Calculated properties

According to rev-vdW-DF2//r²SCAN+rVV10, the removal of one surface atom as RuI4(g) on Ru(10$\bar{1}$0) + 6.5 I/nm² (adsorbed on the bare surface) (0.92 nm² surface cell) (remark: not checked against measurements; an upper bound; its electronic state is in doubt; r2SCAN+rVV10's magnetism here may be an artefact) has an E$_{removal}$ (easiest site found, any ligands from the surface) of 10.13 eV. According to hybrid DFT (HSE06), the Sn-Zn pair ($\mathrm{Sn_{Si}}$–$\mathrm{Zn_{Si}}$) in diamond cubic silicon (global-minimum configuration found for each charge state) (remark: the spin is unsure) has a (0/-) level relative to the valence band maximum of 0.47 eV, a pressure coefficient of ε(0/-1) − E$_{V}$ of 2 meV/GPa and a pressure coefficient of the (0/-1) transition level relative to the conduction band, as depth below the CBM of -19 meV/GPa. At the HISS level, interstitial Cu near the Si(001)/Si$_{4}$O$_{5}$N$_{2}$ interface (0.0 Å into the Si from interface 2, bonded to 1 H + 1 N + 1 O + 2 Si at charge +1, Fermi level at the VBM of Si, against fcc Cu) (remark: one site in one model; a hybrid's energy for a metal is a doubtful reference; not checked against measurements) shows a formation energy, charge state +1 of 0.68 eV. At the DD-PBE0 on r²SCAN+rVV10 geometries level, Bi–K co-substituted BaZrO$_{3}$ perovskite, 1 Bi + 1 K on Ba sites in a 8-f.u. cell (most stable of the arrangements considered, mechanically free, symmetry Pm) (remark: not checked against measurements) shows a calculated band gap of 5.11 eV. According to RPBE//rev-vdW-DF2, the reaction SiCH3* + H* → CH4* + Si* on Mo/Si-terminated tetragonal MoSi2(110) (remark: not checked against measurements) has a ΔE$_{r}$ (each adsorbed species calculated separately) of 0.06 eV. At the DFT (r2SCAN) level, an O atom (bonded to 1 In and 3 Ga; 2.72 Å from the defect) at an O vacancy holding two H (charge +2; as one H on metal and a hydroxyl; the missing O was bonded to 3 Ga; nearest metals Ga at 1.8 Å, Ga at 2.3 Å, Ga at 2.7 Å, Ga at 3.0 Å and Ga at 3.0 Å) in In-Ga-O in the amorphous phase (In:Ga at. ratio 1:2) (remark: such values missed their lab check; a learned potential made the glass) shows a C_Q(¹⁷O) of 3.60 MHz and an EFG tensor asymmetry of 0.46. At the optB88-vdW//rev-vdW-DF2 level, an adlayer of CH3 on Ir(100) (1.19 nm² cell) (remark: at best metastable in rev-vdW-DF2; a forced packing, past saturation; lies above a mixture of thinner and denser layers in rev-vdW-DF2) shows an integral adsorption energy per adsorbate at 12.6 nm⁻² (negative if bound) of -1.39 eV. At the r²SCAN+rVV10 level, one N2 molecule in non-crystalline GeS$_{2}$ (one amorphous cell, at the diffusion path's bottleneck, nearest atom 2.39 Å from its center in the gas-free matrix, minimum penetrant–matrix distance N–S 2.88 Å) (remark: a learned potential made the glass; the top is approximate, as no saddle converged) shows a hop distance over the barrier of 4.9 angstrom, a greatest start-to-end displacement of an atom of the glass matrix in the activated hop of 0.7 angstrom, an activation energy for that single hop out of the shallower well (coarser computational settings) of 0.06 eV and a migration energy E$_{m}$ for that individual jump from its deeper side, computed with coarser settings of 0.60 eV. According to a mean-field microkinetic model on r²SCAN+rVV10//rev-vdW-DF2 (worse than guessing on published processes), thermal ALD of NiSi on Ni/Si-terminated NiSi(010) (axes b < a < c) from Ni(dmap)2, then SiH4 (doses: 10 Pa for 2 s then 100 Pa for 10 s, with 5 s purges, dmap: 1-dimethylamino-2-propoxide) (remark: this model missed its lab check; growth from the precursor alone may be false; the precursor already loosens a ligand as it lands; the model has no sink for the precursor's carbon, so any that stays limits growth; saturation is unsure, as dense layers rebuild the surface; unlimited, CVD-like growth from an endless supply of gas, off the film's composition, with solid SiO2 favoured; the amount may depend on the film's assumed reach) has a net growth per cycle (GPC) of Ni at 100 °C of 30 atoms/nm² and a net growth per cycle (GPC) of Si at 100 °C of 61 atoms/nm². At the RPBE//r²SCAN+rVV10 level, the reaction O-H* + WF6 → O-WF5* + HF (first ligand exchange) on 4H-SiC(0001) with one OH on each top Si atom (0.98 nm² surface cell) (remark: r2SCAN+rVV10 missed its lab check on barriers; a lower path may exist; on the hexagonally stacked one of this polytype's two terraces) shows an activation barrier relative to the adsorbed state of 1.88 eV, an E$_{TS}$ relative to separated reactants of 2.04 eV, an activation energy of the reverse step, largest rise from a minimum to a saddle of 0.98 eV and a max(E$_{j}$ − E$_{i}$) over all states i and later states j of the reaction path, including the desorbed state of 2.04 eV. At the r²SCAN+rVV10 on rev-vdW-DF2 geometries level, an ordered monolayer of the thiol C6HF5S (R-SH → RS* + H*, R = pentafluorophenyl, H* on a surface anion) on bare (001)-oriented monoclinic HfO$_{2}$ surface (1.9 molecules/nm², 1 per cell) (remark: not checked against measurements; the surface may rebuild to a lower form; the reference surface relaxed to a lower form) shows a reaction energy per molecule relative to the uncoated surface and gas-phase molecules (negative = favorable) of -2.35 eV. At the PBEsol on HSE06 geometries level, the Sc-Ta pair ($\mathrm{Sc_{Hf}}$–$\mathrm{Ta_{Hf}}$) in HfZrO$_{4}$ (HZO) (Pc, No. 7) (polar orthorhombic phase, Hf and Zr in alternate (001) planes, charge +1, spin 1/2, about C1 symmetry, nucleus: O with 1 Hf at 2.02 Å, 1 Zr at 2.13 Å and 1 Sc at 2.15 Å, 2.68 Å from the atom with the most spin) shows a ¹⁷O A$_{iso}$ of -5.96 MHz, a ¹⁷O dipolar hyperfine coupling T (A∥ = a$_{iso}$ + 2T) of -16.0 MHz, an eQV_zz/h at the ¹⁷O nucleus of -0.15 MHz and a spin density integrated over the atom's Voronoi cell of 0.104 electrons. At the r²SCAN+rVV10 level, zinc-blende-type GaN alloyed with Li and Nb at cation fractions of 16.7% and 16.7%, respectively (no applied stress, one SQS realization with cell contents Ga$_{32}$Li$_{8}$Nb$_{8}$N$_{48}$) shows a V/N$_{cation}$ of 23.65 Å³. At the r²SCAN+rVV10 level, the 7-cation-layer free-standing (0001) slab of hexagonal wurtzite AlN (P63mc) (2×2 supercell, 3 OH⁻ added on the face P points toward and 3 H⁺ on the opposite face, 1 substitutional Ga_Al per 33 Å² in the outermost cation layer of that opposite face) (remark: not checked against measurements) shows an average change in bond vectors upon doping, cation layer 1 counted from the polarization-positive face of 0.00 angstrom, an average change in bond vectors upon doping, cation layer 2 counted from the polarization-positive face of 0.00 angstrom, an average change in bond vectors upon doping, cation layer 3 counted from the polarization-positive face of 0.00 angstrom, an average change in bond vectors upon doping, cation layer 4 counted from the polarization-positive face of 0.00 angstrom, an average change in bond vectors upon doping, cation layer 5 counted from the polarization-positive face of 0.01 angstrom and an average change in bond vectors upon doping, cation layer 6 counted from the polarization-positive face of 0.03 angstrom. At the r²SCAN+rVV10 level, a C atom (in CH3; bonded to 3 H, and to C of the surface) of reacted SiMe3(NMe2) (split into C4H12NSi (on C) and CH3 (on C)) on bare diamond(100), with symmetric dimers (2×1) (coverage 0.99 per nm²) (remark: other products may be lower) shows a bonded C–H distance of 1.09 angstrom, a carbon–carbon bond length to the surface of 1.52 angstrom and a vertical position with respect to the top non-H surface atom prior to adsorption of 1.5 angstrom. At the DFT (r2SCAN) level, an In atom (bonded to 5 O; 2.53 Å from the defect) at an O vacancy (charge +2; the missing O was bonded to 3 In; nearest metals In at 2.1 Å, In at 2.5 Å, In at 2.8 Å, Zn at 3.0 Å and Zn at 3.3 Å) in In-Zn-O in the amorphous phase (In:Zn at. ratio 2:1) (remark: such values missed their lab check, which had only other elements; a learned potential made the glass; includes a lasting rearrangement of the glass) shows a ¹¹⁵In nuclear quadrupole coupling constant (C_Q) of 162 MHz and an EFG tensor asymmetry of 0.44. According to HSE06 ΔSCF, an added Hf atom (bonded to 6 O at 2.04 to 2.22 Å; 3.7 Å into the bixbyite In2O3 from the interface) at Hf on In's site with added H (charge +2; 3.6 Å into the bixbyite In2O3 from the interface) in a stack of amorphous Al$_{2}$O$_{3}$ on cubic bixbyite In$_{2}$O$_{3}$(001) (remark: atoms' shifts narrowly missed their lab check; one small model of the interface) has a difference of the Hf 4f binding energy from that of gaseous HfF4 (the solid's counted from the valence band maximum of bixbyite In2O3, and the gas's from the vacuum level) of -10.88 eV. At the r²SCAN with HSE06 band edges level, Ni on Al's site in InAl3P4 (P-43m) (an ordered alloy, in the growth that favours it most, with chemical potentials relative to the elements of -0.66 eV for Ni and -1.19 eV for Al) (remark: an unsure finite-size correction; not checked against measurements) shows a defect formation energy of the -3 charge state for E$_{F}$ at the valence band edge of 7.86 eV. According to LAK ΔSCF on r²SCAN geometries, a Ga atom (with a share of the trapped electrons; neighbours O at 1.87, 1.94 and 1.95 Å; nearest metal Zn at 2.33 Å; 5.92 Å from the defect) at interstitial H (charge -1; as a hydroxyl; nearest metals Zn at 2.3 Å, Ga at 2.4 Å, Zn at 2.9 Å, Ga at 2.9 Å and Ga at 3.1 Å) in Ga-Zn-O in the amorphous phase (Ga:Zn at. ratio 2:1) (remark: not checked against measurements; a learned potential made the glass; metals trap two of the electrons; includes a lasting rearrangement of the glass; without the cell's charged background, about 0.2 eV higher per unit of positive charge) has a Ga 2p core-level shift (CLS) from the mean Ga binding energy in the pristine film of -1.01 eV. At the RPBE level, a 4-atom Re cluster on bare TiC(100) (lowest form found, unreacted with the surface) (remark: the same calculation in r2SCAN+rVV10 missed its lab check; a cluster reacted with the surface in this method) shows a binding energy per atom relative to isolated adatoms (positive = bound) of 1.38 eV, an energy cost of splitting off one atom as an isolated adatom of 3.34 eV, an energy per atom relative to the bulk metal of 1.68 eV, an average binding energy per atom of the supported cluster, free-atom reference (positive = bound) of 5.37 eV and a fragmentation energy into adsorbed clusters of 2 and 2 atoms of 3.97 eV. According to transition-state theory on HSE06-D3(BJ)//r²SCAN+rVV10 with a ωB97M-V cluster correction, the reaction N-Ti(NMe2)3* + NH3 + NH3 → N-Ti(NH2)(NMe2)2* + HNMe2 + NH3 (co-reactant's ligand exchange; following N-H* + Ti(NMe2)4 → N-Ti(NMe2)3* + HNMe2; the grafted Ti is bonded to one NH of the surface) on β-Si$_{3}$N$_{4}$(0001) slab with 6.0 NH$_{2}$ and 6.0 NH surface sites per nm² (1.50 nm² supercell) (remark: r2SCAN+rVV10 missed its lab check on barriers) has a lg(k/s⁻¹) for passage over the barrier from the adsorbed state at 100 °C of -0.8, a lg(k/s⁻¹) for passage over the barrier from the adsorbed state at 200 °C of 1.7, a lg(k/s⁻¹) for passage over the barrier from the adsorbed state at 300 °C of 3.3 and a lg(k/s⁻¹) for passage over the barrier from the adsorbed state at 400 °C of 4.5. According to rev-vdW-DF2, Nb_4/GaN(10$\bar{1}$0) (clean surface) (lowest-energy isomer identified, without surface reaction) (remark: the same calculation in r2SCAN+rVV10 missed its lab check; the flat form isn't level) has an energy per atom relative to the bulk metal of 1.49 eV. According to G0W0@ωB97X-D3(BJ)//ωB97X-D3(BJ), gaseous ZnCl(NSi2H6) (name: chloro(disilylamido)zinc) (remark: not checked against measurements) has a vertical ionization energy from occupied level 14 (counted from the HOMO, degenerate levels as one) of 18.5 eV, a vertical ionization energy from occupied level 15 (counted from the HOMO, degenerate levels as one) of 18.9 eV, a vertical ionization energy from occupied level 16 (counted from the HOMO, degenerate levels as one) of 24.7 eV and a vertical ionization energy from occupied level 17 (counted from the HOMO, degenerate levels as one) of 25.6 eV. According to r²SCAN ΔSCF, an In atom (with a share of the trapped electrons; neighbours O at 2.08, 2.26, 2.28, 2.37 and 2.38 Å; nearest metal Ga at 2.72 Å; 1.91 Å from the defect) at an O vacancy (charge 0; the missing O was bonded to 2 In and 2 Ga; nearest metals Ga at 1.8 Å, In at 1.9 Å, Ga at 2.4 Å, In at 2.6 Å and Ga at 3.4 Å) in low-density amorphous structure of InGaZnO$_{4}$ at 5.53 grams per cubic centimetre (remark: not checked against measurements; a learned potential made the glass) has an In 3d core-level shift (CLS) from the mean In binding energy in the pristine film of -0.37 eV.